Simulation summary

the reaction MoO2(acac)2(g) + 9 H2(g) → Mo(s) + 5 C2H4(g) + 6 H2O(g) (acac: acetylacetonate) was studied in CCSD(T) with measured sublimation enthalpies, where its heat of reaction at 298 K (ΔH) equals 0.08 eV. the reaction Ir(MeCp)(chd)(g) + 63/2 H2O2(g) → Ir(s) + 12 CO2(g) + 39 H2O(g) (chd: 1,3-cyclohexadiene) was studied in ωB97M-V with measured sublimation enthalpies (remark: this method missed its lab check), where its heat of reaction at 298 K (ΔH) equals -103.17 eV. the reaction RuH2(PF3)4(g) + 1/2 O2(g) → Ru(s) + 4 PF3(g) + H2O(g) was studied in ωB97M-V with measured sublimation enthalpies (remark: this method missed its lab check), where its heat of reaction at 298 K (ΔH) equals -0.58 eV. the reaction Mo(N(CH3)2)4(g) + Si2H6(g) → MoSi2(s) + 4 HN(CH3)2(g) + H2(g) was studied in CCSD(T) with measured sublimation enthalpies and rev-vdW-DF2's formation energy of the solid, where its heat of reaction at 298 K (ΔH) equals -4.25 eV. Within CCSD(T) with measured sublimation enthalpies and rev-vdW-DF2's formation energy of the solid, the reaction 3 Ir(Me-amd)(CO)2(g) + 10 SiH3Cl(g) → Ir3Si5(s) + 3 CH3CHNCH3(g) + 5 SiCl2(g) + 3 HCN(g) + 6 CO(g) + 33/2 H2(g) (Me-amd: N,N'-dimethylacetamidinate) is found to have a heat of reaction at 298 K (ΔH) of 7.64 eV. the reaction Rh(CH2CHCH2)(CO)2(g) + 2 H2O(g) → Rh(s) + 2 CO2(g) + 3/2 C2H2(g) + 3 H2(g) was studied in ωB97M(2) with measured sublimation enthalpies (remark: the same calculation in ωB97M-V missed its lab check), where its heat of reaction at 298 K (ΔH) equals 2.75 eV. Within ωB97M(2) with measured sublimation enthalpies and rev-vdW-DF2's formation energy of the solid, the reaction Ni(CH2CHCH2)Cp(g) + SiH3N(CH3)2(g) → NiSi(s) + 8/5 CpH(g) + CH3NCH2(g) + 11/5 H2(g) (remark: the same calculation in ωB97M-V missed its lab check) is found to have a heat of reaction at 298 K (ΔH) of 1.31 eV. the reaction 3 MoI4(g) + 1/2 Si2Cl6(g) + 3/2 H2(g) → Mo3Si(s) + 6 I2(g) + 3 HCl(g) was studied in CCSD(T) with measured sublimation enthalpies and rev-vdW-DF2's formation energy of the solid, where its heat of reaction at 298 K (ΔH) equals 2.17 eV. the reaction Ni(dmap)2(g) + 3 SiH2Cl2(g) → NiSi2(s) + CH3N(CH3)CH2C(CH3)O(g) + CH3NCH2(g) + SiCl2(g) + 3/2 C2H2(g) + 5/2 H2(g) + 4 HCl(g) + H2O(g) (dmap: 1-dimethylamino-2-propoxide) was studied in ωB97M(2) with measured sublimation enthalpies and rev-vdW-DF2's formation energy of the solid (remark: the same calculation in ωB97M-V missed its lab check), where its heat of reaction at 298 K (ΔH) equals 8.83 eV. Within CCSD(T) with measured sublimation enthalpies and rev-vdW-DF2's formation energy of the solid, the reaction 13/3 Al(CH3)3(g) + TiF4(g) → Al3Ti(s) + 4/3 AlF3(g) + 13/2 C2H6(g) is found to have a heat of reaction at 298 K (ΔH) of -5.01 eV.